r2SCAN+rVV10 with HSE06 band edges run on 1L-BN/1L-ZrSeS finished: electron barrier from the lower sheet into the upper = 3.83 eV
r2SCAN+rVV10 with HSE06 band edges run on 1L-PbBi2Te4/1L-ZrNCl finished: electron barrier from the lower sheet into the upper = -0.430 eV
r2SCAN+rVV10 with HSE06 band edges run on Ca(OH)2 on PtTeSe finished: electron barrier from the lower sheet into the upper = 3.40 eV
r2SCAN+rVV10 with HSE06 band edges run on 1L-Mg(OH)2/1L-SnS finished: electron barrier from the lower sheet into the upper = 1.83 eV
r2SCAN+rVV10 with HSE06 band edges run on MoSi2N4 on Mo0.75W0.25S2 finished: electron barrier from the lower sheet into the upper = 0.515 eV
r2SCAN+rVV10 with HSE06 band edges run on 1L-Mg(OH)2/1L-MoTe2 finished: electron barrier from the lower sheet into the upper = 2.70 eV
r2SCAN+rVV10 with HSE06 band edges run on 1L-InSe/1L-WSTe finished: electron barrier from the lower sheet into the upper = -1.02 eV
r2SCAN+rVV10 with HSE06 band edges run on ZrSSe on PtSe2 finished: electron barrier from the lower sheet into the upper = -0.781 eV
r2SCAN+rVV10 with HSE06 band edges run on CaFI on ZrSeS finished: electron barrier from the lower sheet into the upper = 3.11 eV
r2SCAN+rVV10 with HSE06 band edges run on 1L-MoSeTe/1L-Bi2Te2S (remark: unreliable, as it has next to no gap) finished: electron barrier from the lower sheet into the upper = 1.46 eV
r2SCAN+rVV10 with HSE06 band edges run on 1L-MoSeTe/1L-PtSe2 finished: electron barrier from the lower sheet into the upper = 0.551 eV
r2SCAN+rVV10 with HSE06 band edges run on 1L-SrFI/1L-WSTe finished: electron barrier from the lower sheet into the upper = 1.16 eV
r2SCAN+rVV10 with HSE06 band edges run on 1L-MgBr2/1L-MoSeTe finished: electron barrier from the lower sheet into the upper = 1.22 eV
r2SCAN+rVV10 with HSE06 band edges run on 1L-MoTe2/1L-Bi2Te2Se (remark: unreliable, as it has next to no gap) finished: electron barrier from the lower sheet into the upper = 1.21 eV
r2SCAN+rVV10 with HSE06 band edges run on CH on BiOI (remark: unreliable, as it has next to no gap) finished: electron barrier from the lower sheet into the upper = 3.40 eV
r2SCAN+rVV10 with HSE06 band edges run on 1L-PbI2/1L-GaSe finished: electron barrier from the lower sheet into the upper = -0.897 eV